DFT results

r2SCAN+rVV10 gives InTi3C2 MAX phase a work of adhesion to Zn(0001) by r2SCAN+rVV10 of 3.36 J/m².